DFT results

RhCo3Ni2Al6 (C2/m), (001) surface, 6.1 Å film by PBEsol => specific surface energy 2.06 J m⁻²
CuCN2 (Cmcm), (100) surface, 4.5 Å film by PBEsol => specific surface energy 0.55 J m⁻²
TaRu3(0001) slab (R-3m, #166), 15.4 Å thick film by PBEsol => specific surface energy 2.58 J m⁻²
CaY4Rh5(110) slab (P4/mmm, #123), 4.8 Å thick film by PET-OMat-S (machine-learned potential) => specific surface energy 1.06 J m⁻²
Ra2PdO3 (Immm), (001) surface, 13.5 Å film by r2SCAN+D3(BJ)-ATM => specific surface energy 0.54 J m⁻²
Ag2CuSn(100) slab (Pmmn, #59), 4.6 Å thick film by PBEsol => specific surface energy 0.85 J m⁻²
Ta4CN (C2/m), (010) surface, 7.7 Å film by PBEsol => specific surface energy 3.48 J m⁻²
PtCu3Zn (C2/m), (001) surface, 16.5 Å film by PET-MAD-S 1.6 (machine-learned potential) => specific surface energy 1.51 J m⁻²
Fe4ZnGa(110) slab (C2/m, #12), 3.5 Å thick film by PBEsol => specific surface energy 2.69 J m⁻²
Hf2ZrMo3N6(10-10) slab (P-62m, #189), 13.2 Å thick film by N12 (remark: doubtful: it includes the strain energy of another functional's geometry) => specific surface energy 2.27 J m⁻²
Ca2ZnNAs (P21/m), (100) surface, 6.3 Å film by SOGGA (remark: doubtful: it includes the strain energy of another functional's geometry) => specific surface energy 0.78 J m⁻²
Sr2In2Al (C2/m), (100) surface, 10.4 Å film by r2SCAN+rVV10 => specific surface energy 1.01 J m⁻²